sX-LDA run on ordered Mg0.5Zn0.5Te (space group No. 62), neutral missing Zn atom, supercell size: 32 atoms (remark: doubtful: the moment doesn't fit the electron count, so bands are partly filled on this k-mesh) finished: calculated maximum gap around the Fermi energy = 1.977 eV, calculated electronic gap between occupied and empty levels = 0.000 eV, cell spin magnetic moment = 1 μB, largest atomic spin magnetic moment = 0.549 μB
HSE06 run on PbN3Br (space group No. 62), C substitutional on N (site 3 of 3), 1/24 substitution finished: calculated maximum gap around the Fermi energy = 1.583 eV, calculated electronic gap between occupied and empty levels = 1.452 eV, cell spin magnetic moment = 1 μB, largest atomic spin magnetic moment = 0.278 μB